Te4Sb3AsCl4 (No. 8), -2% isotropic strain within the (001) plane by rVV10 => lowest zone-center optical phonon frequency (negative if imaginary) 38.12 cm⁻¹
Lu6WO12 (No. 148) by PBEsol => max. Γ phonon freq. (computed cell) 789.6 cm⁻¹
K2Cu2SeTe (No. 187) by HSE06 => calculated electronic band gap 0.83 eV
Sr2GeSe3 (No. 164) by PET-OMat-S (machine-learned potential) => Hill shear modulus 27.81 GPa, polycrystalline Young's modulus (Hill) 69.10 GPa, C11 76.98 GPa, C12 22.13 GPa, C13 32.20 GPa, C33 76.26 GPa
4H-SnS2 by LDA => average volume per atom 21.9 Å³ per atom
RuIr5 (No. 65), +3% isotropic strain within the (001) plane by r2SCAN => longest center-to-vertex distance in the Ru coordination polyhedron 2.768 Å, lattice strain perpendicular to the (001) planes -2.279 %
NbV2Al (No. 139) by r2SCAN => near-Fermi-level density of states (DOS, window half-width ≈ 0.4 eV) 0.781 states/eV per atom, max. Γ phonon freq. (computed cell) 358.4 cm⁻¹, V3Al–Nb3Al mixing energy (P4/mmm endmembers as reference) 55.47 meV/atom
Sr2FeAuO6 (No. 148) by MVS (remark: not the ground state) => total magnetic moment per atom 0.44 μB per atom
Na4AuBr3 (No. 65) by HSE06 => formation energy from the elements -1.32 eV/atom
YBr3 (C2/m) by r2SCAN+D3(BJ) => average volume per atom 34.9 Å³ per atom
NbWC (No. 129) by WC => calculated electronic band gap 0.00 eV
AgNiP (No. 129), in the MgNiP lattice by r2SCAN => ⟨dNN⟩ 2.341 Å, average distance from the Ag site to its 9 nearest neighbors 2.794 Å